First-principles data

formula	symmetry	functional	inverse range of the screening [Å⁻¹]
Ba2SiSe2S2	P21/m	a fit to the RPA's screening (on r2SCAN's bands)	1.22
BaZn2O3	Immm	a fit to the RPA's screening (on r2SCAN's bands)	1.43
AgInTeSe	I212121	a fit to the RPA's screening (on r2SCAN's bands)	1.15
Cd4Te3Se	Pmm2	a fit to the RPA's screening (on r2SCAN's bands)	1.14
SrCaP2	P-62m	a fit to the RPA's screening (on r2SCAN's bands)	1.21
Rb3GeTe3	C2/c	a fit to the RPA's screening (on r2SCAN's bands)	1.09
Al2SbP	I-42d	a fit to the RPA's screening (on r2SCAN's bands)	1.17
ZrSnSe4	Imm2	a fit to the RPA's screening (on r2SCAN's bands)	1.22